formula & case & functional & remark & result \\
\hline
amorphous InGaZnO$_{4}$ & O atom (of a hydroxyl; neighbours Ga at 1.92 Å (which has 5 O), Ga at 2.06 Å (5 O); H at 0.979 Å; 0.98 Å from the defect) at interstitial H (charge -1; as a hydroxyl; nearest metals Ga at 2.4 Å, Ga at 2.6 Å, Zn at 2.9 Å, In at 2.9 Å and Zn at 3.0 Å) & HSE06 ΔSCF on r2SCAN geometries & a learned potential made the glass; it may ionize in a larger cell; metals trap two of the electrons, and in HSE06 such forms are almost never as stable as charge +1; includes a lasting rearrangement of the glass; without the cell's charged background, about 0.2 eV higher per unit of positive charge & O 1s core-level shift (CLS) from the mean O binding energy in the pristine film 1.80 eV \\
amorphous SiO2 with 4.1 OH per nm² & O atom (in a molecule with no bond to the surface; bonded to H and S; donating an H bond to O) of intact adsorbed MeSO3H, coverage 0.69 per nm² & PBEsol ΔSCF on r2SCAN+rVV10 geometries & not checked against measurements; one small patch, and a learned potential made the glass; the surface is metastable, as it has a lower form & core-level O 1s binding-energy shift (relative to O bonded to H and S in gaseous MeSO3H) -1.21 eV \\